DFT (PBE) gives Co4PSn (P-6m2, No. 187) (pressurized to 8 GPa) a relative change in volume ΔV/V0 of -4.126 %.
PW91 gives Co2Cu (I4/mcm, No. 140) a calculated bandgap energy of 0.00 eV.
DFT (PBEsol) gives AgCrS2 (C2/m) (+2.4% biaxial strain in the (001) plane, other dimensions held) a calculated bandgap energy of 0.40 eV.
HSE06@PBE gives Ge4SSe2Te (Pm, No. 6) a calculated bandgap energy of 1.01 eV.